First-principles data

[r2SCAN meta-GGA] Ca2Cu9Zn3 [C222]: Ca 3d PDOS at EF (states/eV/Ca atom) = 0.59, Cu 3d PDOS at EF (states/eV/Cu atom) = 0.084, Zn 3d PDOS at EF (states/eV/Zn atom) = 0.011
[r2SCAN meta-GGA] AlZnAu2Mg [#156]: occupation n_5d per Au atom = 9.7, Au 5d-band center vs. EF (occupied states) = -5.47 eV, occupation n_3d per Zn atom = 10, Zn 3d-band center vs. EF (occupied states) = -7.50 eV, occupation n_3p per Al atom = 2.8, Al 3p-band center vs. EF (occupied states) = -3.40 eV
[r2SCAN meta-GGA] Pt6TaMg [#123]: DOS at the Fermi level = 0.48 per eV per atom
[r2SCAN meta-GGA] NaNiMnSe3 [P21/m]: local magnetic moment on Ni = -1.01 μB, local magnetic moment on Mn = 3.75 μB
[r2SCAN+rVV10] C14H10O4S2 [#15]: Vzz at the S nucleus = -25.9 ×10²¹ V/m², EFG asymmetry parameter η at the S site = 0.75, abs(CQ) for S = 43.5 MHz, maximum sulfur nuclear quadrupole resonance (NQR) frequency = 23.7 MHz
[r2SCAN meta-GGA] AlPt6Rh [#123]: reflectance at a wavelength of 450 nm = 63 %, reflectance at a wavelength of 550 nm = 67 %, reflectance at a wavelength of 633 nm = 67 %, reflectance at a wavelength of 650 nm = 68 %
[r2SCAN meta-GGA] HfTiP [Pnma]: Vzz at the Hf nucleus = -3.55 ×10²¹ V/m², EFG asymmetry parameter η at the Hf site = 0.94, abs(CQ) for Hf = 289 MHz, maximum hafnium nuclear quadrupole resonance (NQR) frequency = 56.0 MHz, Vzz at the Ti nucleus = -1.30 ×10²¹ V/m², EFG asymmetry parameter η at the Ti site = 0.12
[r2SCAN+U+rVV10] C4H6FeO6 [P212121]: avg. spin mag. moment per Fe (own + induced) = 4 μB